- 4H-ZnS (P63mc), started as P63mc: Stillinger-Weber (force field) total energy with respect to the R3m structure (form 1) 0.00 meV/atom